## W-site-doped 2H-WS₂ (P63/mmc) with an atomic ratio Ru/(W + Ru) of 4.17% (7.7×10²⁰ cm⁻³), bulk layered host, neutral dopants in periodic supercell geometry, lattice held at undoped r2SCAN+rVV10 values, site sym. mm2, w/o SOC
r²SCAN on r²SCAN+rVV10 geometries results
remark: not checked against measurements; another form is close in energy, and other methods may prefer it; one dopant per cell can't show mixed charge states
number of free carriers per dopant in the host's bands: 0.00

## cubic magnesium cadmium telluride (Mg₃CdTe₄) (No. 215), B_Te, alloy with ordered site occupancies
DD-RSH-CAM results
remark: a lower state may be missing; a charge may not be stable; a further charge may be stable
highest stable charge: 5 e

## substitutionally Br-doped HfS₂ (P-3m1, 2.08% of S sites, 6.2×10²⁰ cm⁻³), neutral dopants periodically arranged in the layered bulk, cell fixed to the undoped r2SCAN+rVV10 one, spin-orbit interaction omitted
r²SCAN on r²SCAN+rVV10 geometries results
remark: the same calculation in HSE06 missed its lab check
computed change in the band gap (undoped host with as many electrons in jellium): 0.011 eV
optical effective mass (undoped host with as many electrons in jellium): 0.697 m_e
unscreened plasma energy (undoped host with as many electrons in jellium): 1.11 eV

## F on O's site in amorphous In-Zn oxide (In:Zn = 5:1), at an O site originally bonded to In at 2.08 Å, In at 2.13 Å, In at 2.17 Å, In at 2.27 Å
DFT (r2SCAN) results
remark: a learned potential made the glass; not checked against measurements; one site in one model; includes a lasting rearrangement of the glass
Fermi level, counted upwards from the conduction band minimum, at which the ion takes two electrons and parts into a neutral O vacancy and a distant ion (charge +1): 1.07 eV

## Gd-substituted m-phase ZrO₂ (P21/c) with a Gd cation fraction of 12.5% and a compensating O-vacancy fraction of 3.12%, epitaxially strained to the (001) plane of the polar phase at +2% biaxial strain, in its own lowest-energy orientation, single Zr₂₈Gd₄O₆₂ SQS
DFT (r2SCAN) results
remark: not checked against measurements
shortest edge of the pseudocubic cell: 5.205 Å
middle edge of the pseudocubic cell: 5.224 Å
longest edge of the pseudocubic cell: 5.415 Å

## amorphous phase of ZnSnO₃, reaction Sn-O + NH3 → Sn-NH2 + H-O of one molecule with one Sn-O bond, representative Sn–O bond of 2.03 Å, attacked Sn 6-coordinated by O, leaving O bonded to 1 Zn and 2 Sn at 106° and 128° to the bond, product state
r²SCAN+rVV10 results
remark: a learned potential made the glass; other bonds change too
distance from the attacked Sn to the leaving O: 2.56 Å
distance from the attacked Sn to the molecule's N: 2.08 Å
distance from the molecule's N to the transferred H: 2.42 Å
distance from the leaving O to the transferred H: 1.01 Å

## interstitial O in amorphous In-Ga oxide (In:Ga = 2:1), mean over sites
HISS results
remark: a learned potential made the glass; not checked against measurements; it may sooner change its charge at some sites; a lower hop is often missed
lowest single-hop barrier (charge -2, the spare oxide ion moves on): 0.94 eV

## low-cristobalite SiO₂(101) (single-silanol coverage: 4.9 nm⁻²), band of the rock of CH3 bonded to Si (mixed with the antisymmetric Si-C stretch of CH3 bonded to Si; the 2nd highest in wavenumber of 3 such; 2 modes per cell) at the reacting site before the step O-SiMe3* + WF6 → O-WF5* + SiMe3F (earlier: SiMe3(NMe2) binds at O-H and loses NMe2 as HNMe2), simulation cell of 1.6 nm²
DFT (PBEsol) results
remark: not checked against measurements
infrared intensity (per cell, field normal to the surface): 0.3 km/mol

## amorphous In-Ga-Zn oxide (In:Ga:Zn = 1:2:1), Zn atom (bonded to 4 O; 2.90 Å from the defect) at interstitial H (charge +1; as a hydroxyl; nearest metals Zn at 2.4 Å, Ga at 2.5 Å, In at 2.7 Å, Zn at 2.8 Å and Zn at 2.9 Å)
DFT (r2SCAN) results
remark: such values missed their lab check; a learned potential made the glass
quadrupole coupling C_Q of ⁶⁷Zn: -24.1 MHz
field-gradient asymmetry η: 0.26

## Cl occupying the oxygen site in amorphous 2:1:2 In-Ga-Zn oxide
DFT (r2SCAN) results
remark: a learned potential made the glass; not checked against measurements; some of the neutral vacancies are shallow in r2SCAN, and may ionise in a larger cell
standard deviation over sites of the Fermi level, counted upwards from the conduction band minimum, at which the ion takes two electrons and parts into a neutral O vacancy and a distant ion (charge +1): 0.27 eV

## amorphous In-Ga oxide (In:Ga = 1:1), O atom (bonded to 1 In and 2 Ga at 1.85 to 2.08 Å), defect-free, quenched sample 5
DFT (r2SCAN) results
remark: such values missed their lab check; a learned potential made the glass
quadrupole coupling C_Q of ¹⁷O: 3.96 MHz
field-gradient asymmetry η: 0.70

## hexagonal titanium diboride (TiB₂) (No. 191), (10-10) face, AlB₂ prototype, asymmetric slab 15.7 Å thick, relaxed (1×1) cell, interplanar gap at the cut 0.87 Å, B and Ti terminations, B site 2.35 Å beneath the outermost atom of the B-terminated surface
DFT (r2SCAN) results
remark: r2SCAN probably overstates the clean faces' magnetism
outward displacement from the bulk site: 0.01 Å
lateral displacement from the bulk site: 0.00 Å
Bader charge: -0.79 e
shortest B-B distance: 1.751 Å